First-principles data

DFT-r2SCAN run on silicon-II, -1.2% uniaxial strain along [110] finished: density of states within about 0.2 eV of the Fermi energy = 0.330 states/eV per atom, mean Fermi velocity ⟨vF⟩ = 13.05 10⁵ m/s, elastic strain energy = 1.724 meV atom⁻¹, σ_uniaxial (tensile > 0) = -3.219 GPa
DFT (LDA) run on Bi₂Cd in I4/mmm finished: density of states within about 0.2 eV of the Fermi energy = 0.573 states/eV per atom
DFT-PBEsol run on Pt₂PdNiSi₄ in Pm, +2% biaxial strain in the (100) plane finished: density of states within about 0.2 eV of the Fermi energy = 0.308 states/eV per atom, elastic strain energy = 10.22 meV atom⁻¹, average in-plane stress (σxx + σyy)/2 (tensile > 0) = 5.525 GPa
DFT (LDA) run on Sm₂YCdZn₄ in R3̄m, -1% uniaxial strain along [0001] finished: density of states within about 0.2 eV of the Fermi energy = 2.423 states/eV per atom, spin polarization near the Fermi level = 76.57 %, largest on-site spin moment = 5.447 μ_B, elastic strain energy = 0.689 meV atom⁻¹, σ_uniaxial (tensile > 0) = -1.101 GPa
DFT-r2SCAN run on yttrium monobromide (YBr) in P3̄m1 finished: density of states within about 0.2 eV of the Fermi energy = 1.361 states/eV per atom, mean Fermi velocity ⟨vF⟩ = 2.049 10⁵ m/s
PBE+rVV10L run on LaOs3Sn2 in P6/mmm finished: density of states within about 0.2 eV of the Fermi energy = 1.180 states/eV per atom
vdW-DF-C09 run on HfZrTi₂Si₄ in Pmmm finished: density of states within about 0.2 eV of the Fermi energy = 0.516 states/eV per atom
optB86b-vdW run on Ti₂VCN₂ in Imm2 finished: density of states within about 0.2 eV of the Fermi energy = 0.461 states/eV per atom
DFT-PBE run on palladium (Pd) in Fd3̄m finished: density of states within about 0.2 eV of the Fermi energy = 1.526 states/eV per atom, GH = 51.10 GPa, Hill-averaged Young's modulus = 137.6 GPa, second-order elastic constant C11 = 196.5 GPa, second-order elastic constant C12 = 125.4 GPa, second-order elastic constant C44 = 65.16 GPa [expt.: Pd (Fm-3m): Young's modulus 121 GPa; Pd (fcc, Fm-3m): shear modulus 43.5 GPa]
DFT (LDA) run on Sr₂MoVO₆ in P4/mmm finished: density of states within about 0.2 eV of the Fermi energy = 0.349 states/eV per atom
DFT (LDA) run on ordered Hf₀.₈Ti₀.₂C in Immm finished: density of states within about 0.2 eV of the Fermi energy = 0.146 states/eV per atom
DFT-r2SCAN run on TiIrPd₂Si₄ in Pm, -1% biaxial strain in the (001) plane finished: density of states within about 0.2 eV of the Fermi energy = 0.245 states/eV per atom